DFT results

We ran DFT-r2SCAN on C5Ca4Ni3 (C2/m) and found that its energy of formation is -0.26 eV per atom.

When TiMo3N4 (Pm-3m) is calculated with PBEsol+DMFT at 600 K, the magnetic ions' share of the states at the poorer edge of the gap by DMFT, taken as 0 if there is no gap or a wide band sets it is 0.00 %.